Calculated properties

CaPtRhSi$_2$ in I-4m2, No. 119 was studied in DFT-r2SCAN, where its bulk modulus K equals 135 GPa.
Within r2SCAN+rVV10, AlBaRbTe$_3$ in Cmcm, No. 63 is found to have an average Bader volume of Rb of 30.8 Å3, an average Bader volume of Ba of 29.3 Å3, an average Bader volume of Al of 9.7 Å3 and an average Bader volume of Te of 57.5 Å3.